DFT results

Within HSE06 hybrid DFT, hexagonal Co7Rh (space group No. 187) is found to have a magnetic moment of 1.83 Bohr magnetons per atom. monoclinic CmS2 (space group No. 11) (-1.6% axial strain in the [001] direction) was studied in PBEsol+SOC, where its magnetic moment equals 0.00 Bohr magnetons per atom. Within DFT (PBEsol), rhombohedral Cu4Fe3 (space group No. 146) (+1.5% isotropic strain within the (10-10) plane) is found to have a magnetic moment of 1.02 Bohr magnetons per atom. Within r2SCAN meta-GGA, orthorhombic manganese tetraboride (space group No. 58) (+0.75% axial strain in the [001] direction) is found to have a magnetic moment of 0.14 Bohr magnetons per atom.